At the DFT-PBEsol level, the band of the O-H stretch of OH bonded to Si (3 modes per cell) at the reacting site before the step O-H* + MoOCl4 → O-MoOCl3* + HCl on α-cristobalite SiO2(101) surface with 4.9 single silanol groups per nm² (1.6 nm² per periodic cell) (remark: not checked against measurements) shows an infrared intensity (per cell, field normal to the surface) of 3.1 km/mol.